First-principles data

Mg₃YLu₃Co₂ (space group Pm) / OFR2 (remark: doubtful: it includes the strain energy of another functional's geometry) / E_mix (ref. Mg₃Y₄Co₂ and Mg₃Lu₄Co₂, both P2/m): 5.552 meV atom⁻¹
Mg2C (space group Fm-3m), Pd substituting for Mg, 1 in 32 / r2SCAN+D3(BJ) / net spin magnetic moment per cell: 2 μB / maximum spin magnetic moment on a single atom: 0.411 μB
FeCo₃ (space group Pm3̄m) / PBEsol+DMFT / highest long-lived on-site d-electron moment in the paramagnetic (PM) phase: 1.768 μB / largest instantaneous d-shell magnetic moment: 2.358 μB
PtPd₈As₂ (space group C2/m), (1 1 0) surface, t_film = 11.5 Å / MVS / density of states N(E) averaged over approximately E_F ± 0.2 eV: 0.607 states/eV per atom
VWCr2 (space group P4/mmm), Nb substituting for W, 1 in 8 / GGA-PBEsol / ΔE_sub: 0.27 eV
Pb4SnS3Se2 (space group Imm2), (100) surface, 8.4 Å film / HSE06 / calculated VBM–CBM gap: 1.62 eV
V₂MoPd (space group P4/nmm) / HSE06 / cell volume per atom: 14.1 Å³ per atom
ferroelectric LN (space group R3c), point defect Rh_Nb, on 1 of 8 sublattice sites / PET-OMat-S (machine-learned potential) / ΔE_sub: 7.91 eV
ScPd6Ga2 (space group C2/m) / rev-vdW-DF2 (remark: doubtful: it includes the strain energy of another functional's geometry) / formation energy per atom: -0.66 eV per atom
RbTlI₂ (space group R3̄m), (101̄0) surface, t_film = 4.3 Å / HLE16 / valence band maximum below the vacuum level: 6.53 eV
Hf3RhCo2Al3, (10-10) film, about 12 Å thick (on the ordered crystal's own axes) / HISS / density of states N(E) averaged over approximately E_F ± 0.2 eV: 0.528 states/eV per atom
HfTi₃Ge₂Si₆ (space group C2), point defect As_Ge (10-fold site), on 1 of 6 sublattice sites / r²SCAN / ΔE_sub: -0.42 eV
Pt₂PdCu₃ (space group P4/mmm), (1 1 0) surface, t_film = 7.7 Å / r2SCAN+SOC (remark: doubtful: it includes the strain energy of another functional's geometry) / surface formation energy: 1.89 J/m^2
In2Ga2S3Se, sheet / r²SCAN (remark: doubtful) / valence band maximum below the vacuum level: 6.46 eV
SrZn4Ge3 (space group P4/mmm) / PET-MAD-S 1.6 (machine-learned potential) / shear modulus (VRH average): 29.55 GPa / Young's modulus E in the Hill approximation: 76.45 GPa / C11: 90.43 GPa / C12: 50.61 GPa / C13: 45.64 GPa / C33: 91.21 GPa
NiAg₂Al₅ (space group R3m), (112̄0) surface, t_film = 4.3 Å / r²SCAN (remark: doubtful: it includes the strain energy of another functional's geometry) / surface formation energy: 1.09 J/m^2
Mg3La4 (space group Cmmm), neutral La vacancy (14-fold site), 28-atom cell, Mg-rich / rMS-RPBEl (remark: doubtful: it includes the strain energy of another functional's geometry) / defect formation enthalpy ΔH_f: 1.09 eV
alpha-Cu3V2O8 (space group P-1), Au substituting for Cu (4-fold site), 1 in 6 / HSE06 (remark: doubtful: it includes the strain energy of another functional's geometry) / ΔE_sub: 2.63 eV
ZrMo₂Se₆ (space group P3̄1c) / r2SCAN+rVV10 (remark: doubtful: it includes the strain energy of another functional's geometry) / formation energy per atom: -0.78 eV per atom
In₇GaSe₅S₃ (space group P3m1), point defect Al_In (site 1 of 7), dopant: Al, 4.76% / HSE06+D3 / calculated maximum gap around the Fermi energy: 1.327 eV / calculated highest occupied to lowest unoccupied eigenvalue gap: 1.327 eV
Zr8C3N2 (space group C2/m), (110) surface, 16.7 Å film / HISS / density of states N(E) averaged over approximately E_F ± 0.2 eV: 0.413 states/eV per atom
IrCu₂Al₄ (space group Cmmm) / r2SCAN+SOC / density of states N(E) averaged over approximately E_F ± 0.4 eV: 0.210 states/eV per atom
ZnBr2, neutral Zn-on-Br antisite in a sheet, 36-atom cell / LDA (remark: doubtful) / CBM depth below vacuum: 4.82 eV
Zr₆AlO (space group R3̄), (112̄0) surface, t_film = 8.4 Å / HSE06 / density of states N(E) averaged over approximately E_F ± 0.2 eV: 0.776 states/eV per atom